{"formula": "F⁻ attack on a SiF3-OSi(OH)2F cluster representing SiO2 with Si–O bond rupture in aqueous medium", "case": "associative attack at 1 molar etchant, with 3 more water molecules included explicitly", "xc": "ωB97M-V/SMD//B3LYP-D4", "remark": "this method missed its lab check", "Gibbs energy barrier at 25 °C (largest rise from the reactants or any minimum reached first) [kJ/mol]": 45.8, "log10 of the Eyring rate per bond in s⁻¹ (25 °C, 1 mol/L of etchant)": 4.8}
{"formula": "V grown pseudomorphically on Au(111)", "xc": "rev-vdW-DF2", "remark": "the same calculation in r2SCAN+rVV10 missed its lab check on wetting; the program warned about an electronic state", "binding energy per atom of the first monolayer against free atoms (positive if bound) [eV]": 4.34}